Computed values

crystal	space group	method	result
Ca2FeAlO5	Ima2	r²SCAN	largest atomic moment 3.76 μB; magnetisation 0.00 T; lead of parallel spins over the best other order -227 meV per magnetic atom
La1 Lu1 O1 Se2	P2_1/m	HSE06	calculated least direct gap 2.66 eV